Crystal  Space group  System  Theory  Result
Ba in 8 nm of Ga20In16N36  -  -  VASP (PBE+U)  defect energy level relative to the valence band maximum 1.021 eV; e⁻ capture barrier 0.0597 eV; log₁₀ τ_SRH -9.36 s
CsSb4O6I  P6/mmm  -  optB86b-vdW  V/N 23.5 A^3/atom
CaZn2N2  P-3m1  ion: Zn, by: vacancy  the learned potential PET-MAD (on structures that it relaxed and DFT didn't)  zinc vacancy migration energy E_m (machine-learning interatomic potential) 0.07 eV; E_m(V_Zn) for 3D percolation (MLIP) 5.32 eV
B2KO6Ta  #148  -  PET-OMat, on slabs that it relaxed and DFT didn't  average surface energy of the equilibrium crystal shape from slabs relaxed only with a machine-learning potential 0.54 J/m²; Wulff area fraction of the predominant crystal form, from slabs optimized solely with a machine-learned interatomic potential 51 %; equilibrium crystal shape (ECS) flatness with MLFF-only slab relaxation 3.46; Wulff shape elongation (slabs relaxed with an MLIP only) 1; Wulff shape sphericity from slabs relaxed only with a machine-learned potential 0.71